Calculated properties

Sn4Si4C5Ge3 (space group P3m1) by rev-vdW-DF2 => ΔHf 0.5 eV/atom
IrCo2PtSi4 (space group Pm) by DFT-PBEsol => mean atomic volume 13 Å^3/atom
MnRuCo2Si2 (space group P-3m1) by DFT-PBE => density 7.728 g/cm³, average nearest-neighbor distance ⟨dNN⟩ 2.420 Å, lattice parameter along the a axis 3.988 Å, cell parameter along the c axis 5.150 Å, average of the 11 shortest interatomic distances from the Si site 2.558 Å
WMo3S7Se (space group P3m1) by PBE+D3(BJ) => lattice parameter along the a axis 3.165 Å, cell parameter along the c axis 24.33 Å, density 6.099 g/cm³, average nearest-neighbor distance ⟨dNN⟩ 2.412 Å
AgCuCl2 (space group R-3m), at 8 GPa by PET-OMat-S (machine-learned potential) => mean atomic volume 17 Å^3/atom
Pb2HfZrO6 (space group Fm-3m) by SevenNet-0 (machine-learned potential) => wavenumber of the lowest-lying optical phonon at the Brillouin zone centre (negative if imaginary) -175.2 cm-1
Ta3VO10 (space group Amm2), +0.8% biaxial strain in the (001) plane by DFT-PBEsol (remark: doubtful) => effective mass of electrons 1.24 m₀
1T-NbSe2, -1% biaxial strain in the (0001) plane by PBE+D3(BJ) => wavenumber of the lowest-lying optical phonon at the Brillouin zone centre (negative if imaginary) 151.6 cm-1
ScInB2O6 (space group R-3), +2.4% uniaxial strain along [1-100], other dimensions held by PET-MAD-S 1.6 (machine-learned potential) => E(ε) − E(0) 5.794 meV atom⁻¹, stress along the uniaxial loading direction (positive for tension) 7.388 GPa
Zr4PtZn (space group C2/m), +2% uniaxial strain along [100] by DFT-PBEsol => computed band gap 0.0 eV
Tl2Ga2SSe3 (space group P3m1) by DFT (r2SCAN) => computed band gap 0.4 eV
W3Mo5 (space group C2), +2.4% biaxial strain in the (001) plane, other dimensions held by EAM (force field) => E(ε) − E(0) 34.93 meV atom⁻¹, mean in-plane stress (negative in compression) 13.92 GPa